DFT results

crystal & symmetry & method & remark & effective mass of electrons [mₑ] \\
\hline
ordered Cd$_{0.75}$Zn$_{0.25}$Te & R3m & PBEsol & - & 0.06 \\
Rb2MgI4 & I4/mmm & r2SCAN & doubtful & 0.68 \\
Sc7GaN8 & Cmmm & r2SCAN & doubtful & 0.28 \\
RbBrF & I4/mmm & PBEsol & - & 1.01 \\
Mg$_{2}$ZnSeTe$_{2}$ & I$\bar{4}$m2 & LAK & - & 0.19 \\
YPtSb & F-43m & LDA & - & 0.06 \\
LaPdSb & F-43m & r2SCAN & - & 0.49 \\
SrY2F8 & C2/m & r2SCAN & - & 1.02 \\
CaPbSO$_{6}$ & P312 & HISS+SOC & - & 0.50 \\
Ga$_{3}$AlP$_{3}$Sb & Amm2 & r2SCAN+D3(BJ) & - & 0.13 \\
RbSnInBr6 & P312 & optPBE-vdW & - & 0.82 \\
Al2Ga4PAs5 & Pmm2 & AM05 & - & 0.07 \\
Na$_{4}$LiInO$_{4}$ & C2 & PBEsol & - & 0.35 \\
Sb$_{2}$O$_{2}$Se & P2$_{1}$/m & rVV10 & - & 0.68 \\
Mg$_{2}$LiTlSe$_{4}$ & Cm & PBEsol & - & 0.12 \\
Sr3SnSe4 & Cmmm & TM & doubtful & 0.41 \\
In$_{2}$SnCl$_{2}$Br$_{2}$ & C2/m & rVV10 & - & 0.48 \\
Cs$_{3}$RhF$_{6}$ & R$\bar{3}$ & TASK & doubtful & 2.85 \\
CdPb$_{4}$S$_{2}$Se$_{3}$ & Imm2 & HSE06 & - & 0.69 \\
MgGeP2O8 & C2/m & LDA & - & 0.59 \\
RhAlBr$_{6}$ & C2 & vdW-DF3-opt2 & doubtful & 2.46 \\
CsLiZnO$_{2}$ & P3m1 & PBEsol & - & 0.30 \\
TiMn$_{2}$O$_{6}$ & P$\bar{3}$1m & PBEsol+SOC & not the ground state; doubtful & 2.63 \\
Li$_{2}$AgBiF$_{6}$ & R3 & r2SCAN & - & 0.81 \\